Calculations on beta-Zr (space group Im$\bar{3}$m, cubic) with PET-OMat-S (machine-learned potential) yield a structural energy difference ΔE relative to the hcp phase of 95.65 meV/atom.
Calculations on omega-phase Ti with GFN1-xTB (tight binding) yield a structural energy difference ΔE relative to the hcp phase of 151.8 meV/atom.